Formula & Symmetry & System & Functional & Result & expt. \\
\hline
FePb2FrO6 & Pm, No. 6 & - & r2SCAN+U & highest magnetic moment on any atom 4.00 μ_B; J_s 0.00 T; lowest energy among non-FM spin configurations, referenced to FM -4 meV per magnetic atom & - \\
β-MnO2 & P42/mnm & transition: Néel & r2SCAN+U fit to orders & Curie-Weiss temperature from energy mapping -178 K & Curie-Weiss temperature -783 K (β (rutile), single crystal, Curie-Weiss fit above the Néel temperature, magnetic susceptibility) \\
NiHgRb2Cl6 & R-3m, No. 166 & - & r2SCAN+rVV10 & formation energy per atom -1.5 eV/atom & - \\
SrNiC2N2 & I41/amd, No. 141 & - & r2SCAN meta-GGA & net magnetization 0.0 μB per atom & - \\
PdPoF4 & C2 & - & r2SCAN+rVV10 & net magnetization 0.0 μB per atom & - \\
AlSc3 & Pm-3m, No. 221 & - & GGA-PBE & formation energy per atom -0.2 eV/atom & - \\
ThTi2H6 & R3 & - & GGA-PBEsol & volume 9 Å³ per atom & - \\
NiKF5 & C2/c, No. 15 & - & r2SCAN meta-GGA & relative mass loss Δm/m_0 for the first F2 release step 4.9 % & - \\